Q: What does r2SCAN give for W₄CoC₂P₂ (space group P4̄m2)?
A: The theoretical E_gap is 0.0 eV.

Task: estimate the HSE06 result for BPO4 (space group Pc).
Answer: theoretical E_gap 9.1 eV